r2SCAN+rVV10 predicts that the 180° domain wall on (11-20) in R3c LiTaO3 (the Y wall, at -1% biaxial strain across the polar axis) has a mean Li bond length inside a domain of 2.122 Å, a mean Ta bond length inside a domain of 1.987 Å, a mean Li bond length at the domain wall of 2.136 Å, a mean Ta bond length at the domain wall of 1.980 Å, a d_mean(Li) at the domain-wall-motion transition state of 2.102 Å and a d_mean(Ta) at the domain-wall-motion transition state of 1.980 Å. r2SCAN+rVV10 predicts that the 180° DW on (31-40) in wurtzite-type LiI (IDB*, kink density 1 per 3.5 cells, wall displacement via kink migration, εxx = εyy = +3% with z along the polar axis) has a mean Li bond length inside a domain of 2.785 Å, a mean Li bond length at the domain wall of 2.788 Å and a d_mean(Li) at the domain-wall-motion transition state of 2.801 Å.